First-principles data

| Compound | Symmetry | Case | Functional | Total magnetic moment per atom [Bohr magnetons per atom] |
|---|---|---|---|---|
| monoclinic Cu2FePd8 | C2/m | - | HISS | 0.51 |
| rhombohedral Co2Fe2Sn | R-3m | - | DFT-PBEsol | 1.57 |
| orthorhombic Gd2NiZn3 | Pmm2 | ε_[010] = +0.75%, uniaxial | DFT-r2SCAN | 2.47 |
| PtPd3Fe4 | I4/mmm | spins ferromagnetic | DFT (LDA) | 1.58 |